Relaxed structures from a DFT study of these cases:
- F on N's site with added H near the interface of Al2O3 on GaN(0001)
- F on N's site near the interface of Al2O3 on GaN(0001)

They can include metastable forms and reference structures, such as a clean host or a free molecule. Learned potentials proposed many of the starting structures, and made any amorphous part.

A periodic cell (Al52FGa75H5N74O79, net moment 1 μB), relaxed in r2SCAN:
286
Lattice="11.4785 0 0 -0.4415 11.47 0 -0.3313 -0.3754 23.6772" pbc="T T T"
N 7.868 5.492 0.028
N 0.8 10.079 0.028
N 8.747 2.451 0.098
N 2.533 3.997 0.058
N 10.958 4.78 0.115
N 4.76 6.263 0.149
N 6.971 8.549 0.144
N 6.549 0.164 0.218
N 0.336 1.678 0.165
N 1.691 7.056 0.24
N 3.914 9.357 0.179
N 10.051 7.827 0.288
N 9.161 10.884 0.276
Ga 5.168 1.475 0.652
Ga 2.162 2.176 0.66
Ga 7.364 3.732 0.662
Ga 4.33 4.46 0.712
Ga 2.552 10.616 0.732
Ga 8.306 0.727 0.843
Ga 10.481 3.001 0.755
Ga 1.232 5.235 0.78
Ga 9.581 5.999 0.797
Ga 6.564 6.745 0.763
Ga 3.49 7.565 0.803
Ga 0.348 8.35 0.826
Ga 5.677 9.822 0.819
Ga 10.972 11.329 0.788
Ga 8.69 9.079 0.881
N 5.195 1.431 2.642
N 2.118 2.166 2.624
N 10.511 2.965 2.709
N 7.412 3.722 2.661
N 4.342 4.482 2.667
N 1.242 5.248 2.729
N 6.54 6.78 2.724
N 3.445 7.552 2.743
N 2.547 10.603 2.696
N 10.959 11.365 2.731
N 8.295 0.686 2.77
N 9.62 6.008 2.751
N 0.359 8.32 2.765
N 8.73 9.082 2.804
N 5.655 9.846 2.756
Ga 3.444 0.916 3.316
Ga 0.362 1.688 3.339
Ga 5.659 3.201 3.309
Ga 2.59 3.934 3.26
Ga 4.771 6.261 3.338
Ga 6.514 0.177 3.357
Ga 8.736 2.477 3.364
Ga 10.948 4.739 3.364
Ga 7.845 5.49 3.356
Ga 1.682 7.038 3.368
Ga 10.063 7.796 3.391
Ga 6.963 8.561 3.4
Ga 3.877 9.345 3.364
Ga 0.801 10.105 3.394
Ga 9.184 10.877 3.392
N 2.62 3.901 5.186
N 6.524 0.168 5.309
N 3.44 0.904 5.28
N 0.351 1.689 5.305
N 8.754 2.465 5.327
N 5.671 3.202 5.274
N 10.969 4.744 5.349
N 7.855 5.508 5.313
N 4.757 6.277 5.3
N 1.665 7.015 5.341
N 10.063 7.797 5.349
N 6.968 8.578 5.345
N 3.867 9.334 5.321
N 0.783 10.092 5.342
N 9.185 10.872 5.343
Ga 1.314 5.176 5.779
Ga 5.194 1.433 5.934
Ga 2.122 2.166 5.927
Ga 4.346 4.474 5.884
Ga 6.526 6.789 5.944
Ga 3.429 7.55 5.946
Ga 11.387 -0.088 5.982
Ga 8.29 0.673 5.957
Ga 10.518 2.96 5.977
Ga 7.418 3.728 5.951
Ga 9.614 6.018 5.974
Ga 0.341 8.309 5.989
Ga 8.742 9.086 5.98
Ga 5.635 9.861 5.953
Ga 2.546 10.61 5.965
H 1.795 4.767 7.318
N 4.363 4.502 7.843
N -0.11 -0.054 7.942
N 8.274 0.666 7.917
N 5.168 1.447 7.888
N 2.093 2.157 7.902
N 7.414 3.74 7.912
N 9.511 6.054 7.929
N 6.484 6.837 7.893
N 3.383 7.566 7.909
N 0.299 8.386 7.948
N 8.741 9.1 7.934
N 5.619 9.887 7.906
N 2.518 10.619 7.921
N 10.508 2.983 7.952
Ga 5.65 3.213 8.514
Ga 2.676 3.877 8.483
Ga 4.732 6.301 8.502
Ga 6.957 8.627 8.529
Ga 3.869 9.381 8.547
Ga 6.495 0.204 8.568
Ga 3.428 0.908 8.578
Ga 0.333 1.692 8.637
Ga 8.708 2.427 8.556
Ga 7.749 5.553 8.57
F 0.69 5.726 8.598
Ga 10.032 7.807 8.615
Ga 0.75 10.158 8.617
Ga 9.173 10.885 8.591
Ga 1.684 7.376 8.745
Ga 10.545 4.708 8.755
N 5.594 3.261 10.446
N 2.546 4.017 10.421
N 4.745 6.343 10.422
N 6.45 0.27 10.523
N 3.374 0.943 10.534
N 8.709 2.452 10.496
N 7.77 5.547 10.539
N 6.961 8.681 10.463
N 3.835 9.393 10.487
N 9.191 10.895 10.54
N 0.309 1.646 10.627
N 10.046 7.758 10.57
N 0.773 10.044 10.583
N 10.782 4.731 10.66
N 1.688 7.097 10.656
Ga 1.166 5.251 10.982
Ga 7.362 3.727 11.063
Ga 4.34 4.58 11.065
Ga 6.476 6.889 11.094
Ga 3.489 7.621 11.146
Ga 8.744 9.122 11.116
Ga 5.609 9.943 11.087
Ga 8.246 0.669 11.198
Ga 5.101 1.538 11.2
Ga 2.084 2.236 11.159
Ga 10.435 2.902 11.212
Ga 2.511 10.628 11.211
Ga 9.476 6.045 11.341
Ga 0.295 8.282 11.322
Ga -0.539 11.284 11.318
H 8.273 0.606 12.731
O 1.101 5.036 12.823
O 7.299 3.362 12.885
O 4.769 4.807 12.903
O 6.562 7.409 12.857
O 3.882 7.536 12.931
O 9.053 8.972 12.945
O 5.305 10.024 12.899
O 4.685 2.005 12.986
O 1.839 2.469 12.991
O 10.394 2.981 13.133
O -0.268 10.698 13.109
O 2.534 10.824 13.089
O 8.992 6.143 13.18
O 0.193 7.854 13.202
Al 8.116 7.689 13.695
Al 5.603 3.346 13.762
Al 0.538 3.583 13.791
Al 5.285 8.415 13.836
Al 8.712 2.913 13.918
Al 4.035 6.077 13.935
Al 0.839 6.376 13.942
Al 4.126 10.919 13.977
Al 10.549 9.199 14.107
Al 1.123 11.118 14.312
Al 2.937 2.381 14.413
O 8.659 1.336 14.765
O -0.28 5.239 14.841
O 2.429 6.196 14.76
Al 9.338 5.753 14.948
O 6.953 8.64 14.879
O 5.556 0.492 15.004
O 4.14 3.635 14.993
O 4.244 9.444 15
O 5.074 6.868 15.092
O 9.629 7.646 15.127
O 3.096 0.726 15.174
O 0.444 0.775 15.188
O 6.662 2.988 15.23
O 8.964 4.039 15.2
O 0.704 9.607 15.242
O 9.44 10.266 15.241
O 1.431 3.119 15.312
Al 10.166 0.523 15.373
Al 7.036 1.183 15.601
O 7.523 5.961 15.688
Al 7.958 9.657 15.962
Al 6.493 7.335 16.153
Al 7.45 4.236 16.304
Al 4.515 0.859 16.5
Al 2.438 6.517 16.501
Al 0.674 2.011 16.614
Al -0.133 5.123 16.645
O 7.246 11.105 16.573
Al 4.329 3.976 16.726
Al 4.078 9.182 16.689
O 10.353 1.513 16.815
O 0.744 6.596 16.86
O 2.613 8.228 16.857
Al 0.965 9.043 16.89
O 9.74 5.843 16.966
Al 9.603 7.628 17.047
O 7.958 8.293 17.108
O 6.155 1.462 17.214
O 3.814 2.375 17.273
O 5.91 4.529 17.375
O 3.208 5.224 17.415
O 5.332 8.075 17.37
O 10.749 8.919 17.446
O 0.089 3.61 17.488
O 3.99 10.78 17.473
O 8.507 3.834 17.777
Al 9.541 2.46 18.021
Al 7.138 0.379 18.089
O 1.526 1.405 18.115
O 1.55 9.846 18.464
Al 9.062 5.37 18.703
O 8.5 1.188 18.751
Al 3.299 2.319 18.963
O 9.689 7.226 19.012
Al 5.073 7.684 19.079
Al 10.276 9.326 19.126
Al 1.541 -0.022 19.19
Al 5.89 4.639 19.205
O 5.913 10.802 19.263
O -0.624 11.04 19.3
Al 0.323 3.483 19.364
O 2.149 3.68 19.364
O 10.715 4.971 19.433
Al 2.925 5.33 19.373
O 4.645 6.015 19.42
O 1.667 6.648 19.446
O 3.748 8.822 19.426
O 8.688 10.137 19.362
Al 4.1 10.662 19.371
O 10.567 2.218 19.475
O 3.397 0.603 19.599
Al 1.944 8.452 19.646
Al 9.872 0.516 19.678
O 4.812 3.264 19.664
O 7.535 5.215 19.702
Al -0.199 6.675 19.82
O 6.51 8.096 19.937
Al 7.121 9.689 19.864
O 0.115 8.509 20.08
O 1.585 -0.288 21.127
O 6.742 2.08 21.318
O 0.534 3.625 21.297
O 3.042 5.147 21.296
O 3.986 10.622 21.321
O 9.336 0.636 21.407
O 3.407 2.283 21.542
Al 5.247 2.929 21.541
O 5.809 4.768 21.515
O 2.045 8.645 21.467
O 8.966 3.856 21.568
Al 7.606 5.131 21.645
O 10.786 6.316 21.555
O 7.244 9.762 21.634
Al 3.167 0.454 21.665
O 8.026 6.92 21.722
O 4.836 7.643 21.728
O 10.027 9.262 21.733
Al 2.237 3.642 21.842
Al 0.481 9.588 21.762
Al 8.351 2.133 21.89
Al 10.61 4.516 21.912
Al 6.639 8.07 21.885
Al 4.483 5.897 21.967
Al 3.67 9.002 22.003
Al 9.632 7.526 22.14
Al 8.769 10.481 22.136
H -0.033 1.277 22.821
H 6.258 -0.246 22.875
H 1.356 6.712 22.897
N 3.102 0.497 23.631
N 5.275 2.853 23.622

A periodic cell (Al52FGa75H5N74O79, charge +2, net moment 1 μB), relaxed in r2SCAN:
286
Lattice="11.4785 0 0 -0.4415 11.47 0 -0.3313 -0.3754 23.6772" pbc="T T T"
N 7.853 5.5 0.024
N 0.797 10.083 0.022
N 8.739 2.457 0.111
N 2.53 4.003 0.06
N 10.949 4.785 0.128
N 6.963 8.552 0.146
N 6.534 0.166 0.209
N 0.333 1.686 0.187
N 4.752 6.264 0.151
N 1.687 7.066 0.237
N 3.908 9.364 0.175
N 10.042 7.837 0.278
N 9.154 10.881 0.264
Ga 5.161 1.479 0.648
Ga 2.172 2.186 0.645
Ga 7.342 3.743 0.633
Ga 10.471 3.006 0.745
Ga 4.32 4.469 0.715
Ga 2.548 10.62 0.722
Ga 8.293 0.714 0.806
Ga 1.236 5.246 0.755
Ga 9.56 6.017 0.762
Ga 6.551 6.752 0.755
Ga 3.492 7.575 0.786
Ga 0.338 8.358 0.804
Ga 5.669 9.824 0.808
Ga 10.964 11.32 0.758
Ga 8.681 9.082 0.868
N 2.136 2.186 2.625
N 7.378 3.745 2.643
N 8.28 0.666 2.741
N 5.193 1.438 2.651
N 4.321 4.493 2.686
N 1.25 5.269 2.725
N 9.594 6.035 2.723
N 6.53 6.788 2.725
N 3.452 7.566 2.732
N 0.347 8.332 2.748
N 2.542 10.614 2.699
N 10.953 11.351 2.709
N 10.5 2.965 2.763
N 8.722 9.091 2.799
N 5.649 9.85 2.752
Ga 6.503 0.172 3.349
Ga 3.45 0.92 3.32
Ga 0.407 1.645 3.258
Ga 8.649 2.461 3.263
Ga 5.635 3.211 3.31
Ga 2.581 3.95 3.28
Ga 10.94 4.807 3.259
Ga 7.832 5.503 3.344
Ga 4.766 6.273 3.339
Ga 1.691 7.08 3.329
Ga 10.054 7.813 3.375
Ga 6.956 8.567 3.392
Ga 3.876 9.355 3.354
Ga 0.801 10.105 3.385
Ga 9.179 10.878 3.377
N 6.521 0.174 5.306
N 3.427 0.927 5.292
N 0.375 1.664 5.262
N 8.687 2.448 5.259
Ga 10.479 2.935 5.345
N 5.652 3.216 5.28
N 2.574 3.944 5.256
N 10.948 4.765 5.291
N 7.858 5.511 5.305
N 4.757 6.283 5.305
N 1.671 7.062 5.298
N 10.064 7.795 5.336
N 6.971 8.582 5.34
N 3.868 9.348 5.315
N 0.781 10.103 5.34
N 9.191 10.88 5.334
Ga 1.274 5.253 5.66
Ga 5.193 1.439 5.937
Ga 7.402 3.745 5.944
Ga 4.337 4.491 5.909
Ga 6.532 6.794 5.944
Ga 3.441 7.565 5.944
Ga 5.637 9.862 5.948
Ga 11.387 -0.096 5.995
Ga 8.286 0.658 5.954
Ga 2.118 2.187 5.953
Ga 9.601 6.026 5.981
Ga 0.338 8.32 5.97
Ga 8.745 9.087 5.969
Ga 2.548 10.618 5.964
H 10.861 3.18 7.264
F 1.677 5.287 7.627
N 8.309 0.679 7.904
N 5.183 1.445 7.887
N 2.093 2.191 7.924
N 7.445 3.737 7.894
N 4.359 4.494 7.861
N 9.579 6.032 7.931
N 6.529 6.816 7.89
N 3.416 7.572 7.902
N 0.334 8.31 7.93
N 8.768 9.1 7.921
N 5.638 9.881 7.895
N 2.532 10.617 7.917
N -0.07 -0.073 7.954
N 10.579 3.011 8.223
Ga 5.682 3.214 8.51
Ga 4.767 6.3 8.501
Ga 6.979 8.619 8.521
Ga 3.882 9.371 8.545
Ga 6.522 0.195 8.555
Ga 3.447 0.899 8.587
Ga 8.721 2.442 8.573
Ga 2.749 3.831 8.614
Ga 7.813 5.535 8.582
Ga 10.048 7.8 8.611
Ga 0.787 10.097 8.624
Ga 9.196 10.882 8.594
Ga 0.4 1.63 8.743
Ga 1.695 7.208 8.664
Ga 10.819 4.874 8.839
N 5.636 3.255 10.429
N 4.773 6.321 10.417
N 6.984 8.67 10.448
N 6.49 0.245 10.494
N 3.401 0.926 10.535
N 8.74 2.441 10.499
N 2.595 3.975 10.511
N 7.8 5.539 10.538
N 3.851 9.374 10.479
N 9.219 10.887 10.533
N 1.697 7.031 10.584
N 10.058 7.751 10.559
N 0.798 10.011 10.58
N 0.356 1.622 10.697
N 10.808 4.747 10.755
Ga 1.202 5.214 11.033
Ga 7.396 3.72 11.077
Ga 4.397 4.564 11.1
Ga 6.5 6.881 11.09
Ga 3.502 7.594 11.118
Ga 8.761 9.115 11.115
Ga 5.63 9.925 11.078
Ga 8.272 0.657 11.201
Ga 5.159 1.515 11.173
Ga 10.457 2.893 11.237
Ga 2.537 10.607 11.22
Ga 2.139 2.195 11.265
Ga 0.317 8.242 11.295
Ga -0.516 11.25 11.34
Ga 9.487 6.052 11.374
H 8.295 0.581 12.731
O 6.568 7.418 12.842
O 4.805 1.932 12.935
O 7.324 3.368 12.887
O 4.784 4.782 12.926
O 1.161 5.03 12.863
O 3.872 7.51 12.906
O 9.07 8.962 12.936
O 5.313 10.015 12.883
O 1.847 2.465 13.076
O 10.399 2.977 13.145
O -0.252 10.691 13.114
O 2.543 10.842 13.088
O 8.983 6.146 13.186
O 0.221 7.838 13.173
Al 8.116 7.697 13.699
Al 5.607 3.3 13.762
Al 0.512 3.609 13.83
Al 5.281 8.406 13.83
Al 8.712 2.91 13.937
Al 4.036 6.069 13.939
Al 0.859 6.381 13.965
Al 4.148 10.927 13.956
Al 10.559 9.193 14.114
Al 1.13 11.129 14.328
Al 2.837 2.4 14.569
O 8.654 1.326 14.764
O -0.283 5.231 14.828
O 2.444 6.199 14.785
O 6.958 8.642 14.874
O 5.543 0.486 15.02
O 4.128 3.593 14.999
Al 9.332 5.754 14.956
O 4.235 9.442 14.981
O 5.087 6.875 15.07
O 9.652 7.643 15.122
O 3.061 0.726 15.21
O 0.428 0.78 15.199
O 6.671 2.982 15.229
O 8.979 4.034 15.216
O 0.707 9.609 15.239
O 9.437 10.254 15.236
Al 10.15 0.509 15.386
O 1.364 3.149 15.388
Al 7.031 1.175 15.611
O 7.526 5.959 15.678
Al 7.956 9.657 15.97
Al 6.498 7.333 16.149
Al 7.455 4.234 16.308
Al 4.51 0.845 16.512
Al 2.429 6.503 16.529
Al -0.151 5.081 16.641
O 7.25 11.109 16.584
Al 0.62 1.985 16.659
Al 4.339 3.965 16.734
Al 4.069 9.172 16.672
O 10.324 1.463 16.852
O 0.742 6.531 16.881
O 2.595 8.224 16.864
Al 0.972 9.085 16.9
O 9.736 5.838 16.969
Al 9.616 7.624 17.045
O 7.965 8.285 17.103
O 6.144 1.461 17.22
O 3.798 2.368 17.27
O 5.913 4.53 17.371
O 3.219 5.21 17.427
O 5.323 8.067 17.36
O 10.762 8.915 17.449
O 0.001 3.576 17.524
O 3.979 10.764 17.471
O 8.498 3.834 17.788
Al 9.545 2.469 18.042
Al 7.135 0.388 18.1
O 1.515 1.41 18.139
O 1.555 9.858 18.477
Al 9.056 5.37 18.707
O 8.486 1.202 18.778
Al 3.272 2.314 18.956
O 9.693 7.225 19.017
Al 5.069 7.681 19.071
Al 10.271 9.32 19.128
Al 1.531 -0.021 19.212
Al 5.883 4.639 19.198
O 5.903 10.802 19.262
O -0.63 11.034 19.312
Al 0.303 3.474 19.394
O 2.128 3.679 19.377
Al 2.921 5.324 19.376
O 4.642 6.015 19.432
O 3.747 8.817 19.439
O 8.682 10.135 19.373
Al 4.092 10.658 19.365
O 10.557 2.206 19.509
O 10.695 4.962 19.477
O 1.666 6.645 19.451
O 3.392 0.605 19.608
Al 1.944 8.448 19.647
Al 9.861 0.511 19.683
O 4.796 3.269 19.659
O 7.525 5.215 19.707
Al -0.196 6.673 19.823
O 6.502 8.092 19.935
Al 7.109 9.688 19.86
O 0.115 8.509 20.083
O 1.579 -0.282 21.139
O 6.728 2.078 21.343
O 0.525 3.614 21.323
O 3.033 5.148 21.302
O 3.985 10.626 21.327
O 9.328 0.637 21.42
Al 5.232 2.932 21.526
O 5.8 4.762 21.524
O 2.04 8.644 21.471
O 3.405 2.285 21.554
O 8.954 3.859 21.584
Al 7.594 5.133 21.629
O 10.792 6.325 21.57
O 7.231 9.76 21.634
Al 3.168 0.456 21.656
O 8.02 6.919 21.724
O 4.834 7.643 21.741
O 10.025 9.264 21.733
Al 0.477 9.587 21.747
Al 2.234 3.642 21.834
Al 8.346 2.133 21.883
Al 10.6 4.523 21.898
Al 6.631 8.069 21.876
Al 4.478 5.897 21.958
Al 3.668 9.004 21.991
Al 9.626 7.532 22.125
Al 8.76 10.475 22.117
H -0.04 1.299 22.842
H 6.226 -0.246 22.864
H 1.354 6.724 22.893
N 3.097 0.502 23.636
N 5.258 2.858 23.635

A periodic cell (Al52FGa75H5N74O79, net moment 1 μB), relaxed in r2SCAN:
286
Lattice="11.4785 0 0 -0.4415 11.47 0 -0.3313 -0.3754 23.6772" pbc="T T T"
N 7.864 5.496 0.023
N 0.798 10.088 0.022
N 8.744 2.454 0.093
N 2.532 4.002 0.068
N 10.957 4.786 0.115
N 4.759 6.265 0.142
N 6.968 8.553 0.142
N 6.548 0.168 0.218
N 0.338 1.682 0.161
N 1.689 7.061 0.24
N 3.915 9.364 0.176
N 10.047 7.834 0.278
N 9.16 10.887 0.276
Ga 5.168 1.479 0.655
Ga 2.162 2.178 0.664
Ga 10.479 3.002 0.745
Ga 7.364 3.735 0.66
Ga 4.332 4.466 0.715
Ga 2.551 10.621 0.73
Ga 8.306 0.731 0.842
Ga 1.23 5.241 0.784
Ga 9.575 6.007 0.786
Ga 6.561 6.749 0.76
Ga 3.494 7.571 0.793
Ga 0.343 8.36 0.813
Ga 5.676 9.827 0.819
Ga 10.971 11.336 0.786
Ga 8.687 9.084 0.878
N 5.196 1.436 2.646
N 2.118 2.171 2.629
N 10.509 2.965 2.699
N 7.412 3.726 2.66
N 4.343 4.487 2.671
N 1.24 5.257 2.74
N 9.61 6.02 2.737
N 6.534 6.786 2.722
N 3.452 7.561 2.731
N 0.351 8.337 2.748
N 2.547 10.609 2.696
N 10.958 11.375 2.729
N 8.295 0.692 2.77
N 8.727 9.091 2.801
N 5.655 9.852 2.756
Ga 3.446 0.921 3.322
Ga 0.361 1.696 3.343
Ga 5.661 3.205 3.314
Ga 2.595 3.935 3.261
Ga 10.924 4.742 3.338
Ga 4.768 6.267 3.343
Ga 1.685 7.071 3.338
Ga 6.516 0.181 3.361
Ga 8.737 2.481 3.365
Ga 7.84 5.496 3.352
Ga 10.059 7.805 3.382
Ga 6.961 8.566 3.4
Ga 3.879 9.351 3.365
Ga 0.8 10.116 3.391
Ga 9.185 10.883 3.392
N 2.607 3.919 5.205
N 6.53 0.171 5.313
N 3.442 0.912 5.286
N 0.356 1.7 5.31
N 8.764 2.471 5.328
N 5.671 3.207 5.278
N 10.944 4.753 5.321
N 7.85 5.514 5.308
N 4.752 6.278 5.305
N 1.664 7.053 5.304
N 10.061 7.806 5.336
N 6.968 8.58 5.344
N 3.868 9.335 5.323
N 0.784 10.104 5.338
N 9.191 10.88 5.341
Ga 1.282 5.219 5.616
Ga 5.2 1.435 5.939
Ga 2.124 2.176 5.939
Ga 7.424 3.732 5.948
Ga 4.345 4.477 5.899
Ga 6.524 6.792 5.947
Ga 11.392 -0.079 5.988
Ga 8.298 0.681 5.961
Ga 10.527 2.973 5.99
Ga 9.605 6.03 5.967
Ga 3.424 7.55 5.957
Ga 0.336 8.324 5.978
Ga 8.742 9.095 5.974
Ga 5.635 9.861 5.957
Ga 2.549 10.613 5.965
F 1.747 4.988 7.471
N -0.088 -0.056 7.949
N 8.297 0.682 7.918
N 5.183 1.439 7.893
N 2.116 2.154 7.915
N 7.444 3.739 7.905
N 4.394 4.482 7.857
N 9.525 6.058 7.917
N 6.495 6.827 7.895
N 3.355 7.537 7.92
N 0.304 8.368 7.934
N 8.744 9.108 7.927
N 5.615 9.875 7.907
N 2.527 10.605 7.92
N 10.555 3.026 7.966
Ga 5.696 3.203 8.512
Ga 4.737 6.293 8.501
Ga 6.963 8.621 8.522
Ga 3.855 9.345 8.547
Ga 6.516 0.194 8.56
Ga 3.444 0.882 8.583
Ga 0.352 1.698 8.646
Ga 8.756 2.453 8.555
Ga 2.787 3.789 8.581
Ga 7.779 5.544 8.568
Ga 10.033 7.81 8.6
Ga 0.768 10.129 8.617
Ga 9.188 10.891 8.586
Ga 10.713 4.801 8.728
H 0.504 5.885 8.746
Ga 1.612 7.204 8.7
N 5.62 3.255 10.442
N 4.761 6.33 10.424
N 6.475 0.253 10.51
N 3.392 0.93 10.541
N 8.729 2.448 10.495
N 2.575 3.994 10.48
N 7.788 5.54 10.536
N 6.976 8.671 10.457
N 3.845 9.379 10.489
N 9.208 10.889 10.535
N 0.333 1.642 10.642
N 10.058 7.753 10.559
N 0.789 10.029 10.584
N 10.809 4.728 10.673
N 1.695 7.063 10.65
Ga 1.184 5.232 11.014
Ga 7.385 3.722 11.066
Ga 4.376 4.571 11.087
Ga 6.492 6.881 11.085
Ga 3.492 7.603 11.13
Ga 8.759 9.116 11.106
Ga 5.622 9.929 11.074
Ga 8.265 0.664 11.19
Ga 5.136 1.523 11.187
Ga 2.107 2.209 11.212
Ga 10.451 2.902 11.203
Ga 2.527 10.615 11.216
Ga 9.493 6.038 11.332
Ga 0.311 8.264 11.306
Ga -0.523 11.274 11.313
H 8.291 0.606 12.723
O 1.12 5.026 12.849
O 6.57 7.402 12.849
O 7.313 3.37 12.889
O 4.772 4.791 12.924
O 3.881 7.519 12.922
O 9.063 8.968 12.937
O 5.322 10.008 12.89
O 4.762 1.96 12.96
O 1.84 2.462 13.043
O 10.394 2.979 13.131
O -0.257 10.699 13.106
O 2.547 10.838 13.098
O 8.999 6.141 13.173
O 0.203 7.853 13.199
Al 8.123 7.688 13.685
Al 5.604 3.32 13.759
Al 0.515 3.59 13.808
Al 5.289 8.397 13.827
Al 8.716 2.908 13.915
Al 4.028 6.071 13.94
Al 0.84 6.377 13.952
Al 4.153 10.906 13.955
Al 10.556 9.201 14.097
Al 1.126 11.138 14.311
Al 2.866 2.402 14.513
O 8.648 1.332 14.765
O -0.291 5.235 14.836
O 2.426 6.201 14.776
Al 9.331 5.748 14.943
O 6.957 8.632 14.873
O 5.536 0.481 15.016
O 4.125 3.615 15.002
O 4.243 9.432 14.988
O 5.08 6.862 15.084
O 9.64 7.639 15.123
O 3.054 0.745 15.215
O 0.42 0.79 15.174
O 6.653 2.983 15.237
O 8.97 4.028 15.205
O 0.709 9.632 15.244
O 9.437 10.254 15.234
Al 10.147 0.51 15.371
O 1.379 3.145 15.361
Al 7.022 1.177 15.604
O 7.523 5.951 15.678
Al 7.956 9.65 15.963
Al 6.496 7.326 16.147
Al 7.454 4.228 16.307
Al 4.499 0.849 16.506
Al 2.42 6.501 16.521
Al 0.634 1.981 16.634
Al -0.159 5.075 16.64
O 7.245 11.101 16.572
Al 4.341 3.971 16.734
Al 4.067 9.167 16.677
O 10.331 1.451 16.842
O 0.742 6.51 16.908
O 2.585 8.224 16.858
Al 0.974 9.106 16.899
O 9.729 5.836 16.966
Al 9.616 7.622 17.039
O 7.965 8.282 17.102
O 6.143 1.452 17.217
O 3.809 2.375 17.279
O 5.918 4.529 17.38
O 3.227 5.222 17.423
O 5.325 8.066 17.362
O 10.766 8.912 17.445
O -0.003 3.561 17.505
O 3.977 10.764 17.467
O 8.504 3.826 17.783
Al 9.562 2.466 18.028
Al 7.142 0.382 18.091
O 1.511 1.397 18.117
O 1.558 9.864 18.476
Al 9.06 5.367 18.701
O 8.495 1.199 18.76
Al 3.297 2.325 18.97
O 9.697 7.231 19.01
Al 5.072 7.684 19.075
Al 10.269 9.312 19.127
Al 1.532 -0.015 19.207
Al 5.891 4.643 19.211
O 2.133 3.682 19.348
O 8.68 10.133 19.348
O 5.906 10.802 19.258
O -0.63 11.027 19.311
Al 0.311 3.475 19.383
O 10.71 4.968 19.443
Al 2.926 5.325 19.374
O 4.646 6.018 19.43
O 3.747 8.82 19.424
Al 4.093 10.661 19.363
O 10.566 2.203 19.501
O 1.677 6.649 19.457
O 3.395 0.61 19.599
Al 1.946 8.453 19.648
Al 9.863 0.507 19.676
O 4.803 3.273 19.665
O 7.536 5.219 19.703
Al -0.19 6.672 19.814
O 6.507 8.097 19.933
Al 7.114 9.692 19.861
O 0.119 8.508 20.077
O 1.582 -0.277 21.132
O 6.737 2.085 21.316
O 0.536 3.627 21.305
O 3.042 5.139 21.296
O 3.984 10.626 21.317
O 9.326 0.631 21.406
O 3.402 2.288 21.542
Al 5.244 2.934 21.544
O 5.809 4.769 21.511
O 2.045 8.654 21.467
O 8.965 3.859 21.569
Al 7.606 5.134 21.644
O 10.789 6.321 21.553
O 7.242 9.762 21.631
Al 3.169 0.459 21.666
O 8.024 6.922 21.718
O 4.835 7.647 21.728
O 10.024 9.266 21.724
Al 0.479 9.594 21.757
Al 8.349 2.133 21.883
Al 2.235 3.644 21.856
Al 10.609 4.522 21.91
Al 6.636 8.072 21.883
Al 4.483 5.899 21.959
Al 3.671 9.008 22.001
Al 9.631 7.529 22.131
Al 8.765 10.481 22.136
H -0.025 1.279 22.817
H 6.256 -0.24 22.875
H 1.352 6.71 22.896
N 3.103 0.502 23.632
N 5.273 2.857 23.622
